crystal  system  functional  remark  result
tetragonal (P42/nmc) phase of ZrO2 doped with Gd on 6.25% of cation sites, with 1.56% of the O sites vacant for charge compensation  lattice-matched to the polar phase's (111) plane under +3% biaxial strain, own minimum-energy orientation, cation disorder from a single Zr30Gd2O63 SQS  r2SCAN+rVV10  the tetragonal cell is distorted, and is tetragonal only on average  effective coordination of Gd atoms 7.6; average length of bonds to Gd 2.361 angstrom; effective coordination of Zr atoms 6.3; average length of bonds to Zr 2.144 angstrom; effective coordination of O atoms 3.2; average length of bonds to O 2.154 angstrom
Hf0.5Zr0.5O2:Gd (Pca2₁, 12.5% cation-site substitution, 3.12% of O sites vacant for charge balance)  (001) film, -2% biaxial strain, one Hf14Zr14Gd4O62 SQS  r2SCAN+rVV10  -  effective coordination of Gd atoms 6.8; average length of bonds to Gd 2.304 angstrom; effective coordination of Hf atoms 6.5; average length of bonds to Hf 2.108 angstrom; effective coordination of Zr atoms 6.6; average length of bonds to Zr 2.130 angstrom
Hf0.5Zr0.5O2:Gd (Pca2₁, 6.25% cation-site substitution, 1.56% of O sites vacant for charge balance)  lattice-matched to the polar phase's (111) plane under -2% biaxial strain, own minimum-energy orientation, cation disorder from a single Hf15Zr15Gd2O63 SQS  r2SCAN+rVV10  -  effective coordination of Gd atoms 6.4; average length of bonds to Gd 2.278 angstrom; effective coordination of Hf atoms 6.7; average length of bonds to Hf 2.118 angstrom; effective coordination of Zr atoms 6.6; average length of bonds to Zr 2.129 angstrom